Calculated properties

compound & system & method & remark & result \\
\hline
thermal ALD of Ti5Si3 on Si/Ti-terminated Ti5Si3(0001) from Ti(N(CH3)2)2Cl2, then SiH2Cl2 & doses: 10 Pa for 2 s then 100 Pa for 10 s, with 5 s purges & a mean-field microkinetic model on rev-vdW-DF2 (worse than guessing on published processes) & this model missed its lab check; growth from the precursor alone may be false; the model has no sink for the precursor's carbon, so any that stays limits growth; some by-products' volatility is assumed; etching, with solid C favoured; that may be false, as this functional puts deposition too far uphill; the amount may depend on the film's assumed reach; the precursor alone deposits more if its residues can form a compound & net Si loading per cycle at T = 400 °C -5.6 atoms/nm²; net Ti loading per cycle at T = 400 °C -9.4 atoms/nm² \\
TiF4/SiH3CH3 thermal ALD of TiSi2 on Si/Ti-terminated C54-TiSi2(131) (a < b < c axes) & doses: 10 Pa for 2 s then 100 Pa for 10 s, with 5 s purges & a mean-field microkinetic model on optB88-vdW//rev-vdW-DF2 (worse than guessing on published processes) & this model missed its lab check; some by-products' volatility is assumed; saturation is unsure, as dense layers rebuild the surface; no growth of TiSi2, with solid C favoured; that may be false, as this functional puts deposition too far uphill & net Si loading per cycle at T = 400 °C 0.00 atoms/nm²; net Ti loading per cycle at T = 400 °C 0.00 atoms/nm² \\
thermal ALD of ZrSi2 on Si-terminated ZrSi2(021) (axes c < a < b) from ZrCp2Cl2, then SiH3CH3 & doses: 10 Pa for 2 s then 100 Pa for 10 s, with 5 s purges & a mean-field microkinetic model on rev-vdW-DF2 (worse than guessing on published processes) & this model missed its lab check; the model has no sink for the precursor's carbon, so any that stays limits growth; no growth of ZrSi2, with solid SiC favoured; that may be false, as this functional puts deposition too far uphill & net Si loading per cycle at T = 100 °C 0.00 atoms/nm²; net Zr loading per cycle at T = 100 °C 0.00 atoms/nm² \\